Computed values

compound	symmetry	functional	formation energy [eV per atom]
triclinic CuSbO3F	#2	r²SCAN+U	-1.44
tetragonal Ga8Mg	#139	r2SCAN	0.07
rhombohedral ZrNp3Rb3S8	#166	r²SCAN+rVV10	-1.91
tetragonal Pd3MnCa2Ge4	#115	r2SCAN	-0.63
orthorhombic URhKS3	#63	r2SCAN	-1.39
NaCaHgSb	F-43m	r²SCAN+rVV10	-0.74
orthorhombic AlGaHf	#74	r2SCAN	-0.49
CaYMn2O6	Pmn21	r²SCAN+U	-2.81
cubic Cr4CoNiS8	#216	r2SCAN	-0.92
monoclinic Ti6CP2	#12	r2SCAN	-1.03
monoclinic TcRb2CsBr8	#10	r²SCAN+rVV10	-1.29
cubic PuU3Rb4S12	#229	r²SCAN+rVV10	-1.59
monoclinic PaAc2CeN4	#10	r2SCAN	-1.56
tetragonal TaRuZnO6	#102	r2SCAN	-1.96
orthorhombic CaBi2O9P2	#62	r2SCAN	-2.27
orthorhombic Pd4Y3Si4	#71	r2SCAN	-0.98